| compound | space group | system | theory | E_form [eV per atom] | lab value |
|---|---|---|---|---|---|
| cubic TiPd2Zn | Fm-3m | - | DFT (PBEsol) | -0.59 | - |
| tetragonal NaPdZn | P4122 | - | r2SCAN meta-GGA | -0.34 | - |
| triclinic MoTcBr7 | P-1 | - | r²SCAN+rVV10 | -0.60 | - |
| orthorhombic AgNO3 | Cmcm | nonmagnetic calculation | r²SCAN+U+rVV10 | -0.32 | AgNO3 (Pbca): formation enthalpy = -124.4 kJ/mol (298 K) |
| brannerite-type MnV2O6 | - | - | r²SCAN+U | -2.33 | formation enthalpy = -477.9 kcal/mol (298 K, calorimetry) |
| SrNi4Si | P42/mnm | - | r2SCAN meta-GGA | -0.24 | - |
| tetragonal LaCr3 | I4/mmm | - | r2SCAN meta-GGA | 0.09 | - |
| tetragonal Mo4RhB4 | P-4m2 | - | r2SCAN meta-GGA | -0.43 | - |
| monoclinic Zn2In2Se5 | C2 | - | r²SCAN+rVV10 | -0.75 | - |
| cubic Tl2Sn2S3 | I213 | - | r²SCAN+rVV10 | -0.37 | - |
| InTi2RuO5 | Pmma | no spin | r²SCAN+U | -2.44 | - |
| monoclinic BaRh2SiS6 | C2 | - | r2SCAN meta-GGA | -1.03 | - |
| trigonal FeSc2TaS6 | P3m1 | - | r²SCAN+rVV10 | -1.51 | - |
| CsGeI3 | R3m | - | r2SCAN meta-GGA | -0.94 | - |
| tetragonal CoCrF7 | I-4 | - | r²SCAN+U+rVV10 | -2.36 | - |
| orthorhombic Mn2CoGe2 | Pnma | - | r2SCAN meta-GGA | -0.17 | - |